| Compound | Space group | Theory | Result |
|---|---|---|---|
| cubic Sc2RuRh | Fm-3m, cubic | r²SCAN | color coordinate L* 70; a* (CIELAB colour) 5; colour coordinate b* 5; colour coordinate C* (CIELAB) 7 |
| hexagonal Ce3CoAlS7 | P6_3, hexagonal | r²SCAN | NN Al–S separation 2.22 angstrom; NN Co–S separation 2.47 angstrom; NN Ce–S separation 2.82 angstrom |